First-principles data

| compound | space group | system | theory | remark | result |
|---|---|---|---|---|---|
| TiMo2RuN2 | Imm2 | - | r2SCAN+SOC | - | density of states within about 0.2 eV of the Fermi energy 0.465 states/eV per atom |
| CaLaCoCu | C2 | - | vdW-DF3-opt2 | - | density of states within about 0.4 eV of the Fermi energy 0.758 states/eV per atom |
| Be3ZnSe4 | P-43m | at 5 GPa | HSE06 | - | a 5.187 angstrom; crystallographic density Dx 4.857 g/cm^3; ⟨dNN⟩ 2.229 angstrom; min. Se–1NN distance 2.209 angstrom; longest center-to-vertex distance in the Se coordination polyhedron 2.365 angstrom; relative change in volume ΔV/V0 -5.707 % |
| NdInO | P4/nmm | - | SevenNet-0 (machine-learned potential) | doubtful: it relaxed to a cell whose proportions differ from the given one's by over 8% | cell volume per atom 22 Å³/atom |
| Al4P3Sb | Amm2, No. 38 | -1.2% uniaxial strain along [100] | r2SCAN | - | theoretical bandgap 0.5 eV |
| Cu2In4Ni | I4/mmm, No. 139 | - | SevenNet-0 (machine-learned potential) | - | G_VRH 14.64 GPa; Hill-averaged Young's modulus 41.61 GPa; elastic modulus C11 97.24 GPa; elastic modulus C12 81.46 GPa; elastic modulus C13 81.51 GPa; elastic modulus C33 106.6 GPa |
| Hg3SeTe5Zn3 | P3m1, No. 156 | - | PBEsol | - | softest optical mode frequency at q = 0 (negative if unstable) 16.72 1/cm; lattice thermal conductivity (κxx + κyy + κzz)/3 at 300 K 0.813 W m-1 K-1; κL (⊥ c, 300 K) 0.986 W m-1 K-1; κl,avg (300 K, no isotope scattering) 0.820 W m-1 K-1 |
| CdO3Zn2 | P31m, No. 157 | - | r2SCAN | - | E_f -1.5 eV per atom |
| Al3BSb4 | Amm2, No. 38 | - | r2SCAN | - | E_f 0.0 eV per atom |
| Li3RhO4 | Cmmm | - | LDA | - | magnetization M 0.0 μ_B/atom |
| B2Ir2LaN | I4/mmm, No. 139 | +0.8% uniaxial strain along [001] | LDA | - | density of states within about 0.2 eV of the Fermi energy 0.199 states/eV per atom; E(ε) − E(0) 0.570 meV atom⁻¹; longitudinal stress in uniaxial tension (+) or compression (−) 1.951 GPa |
| Cs3H4K | Pm-3m, No. 221 | - | rev-vdW-DF2 | - | maximum zone-centre phonon frequency ω_max of the modelled cell 553.9 1/cm |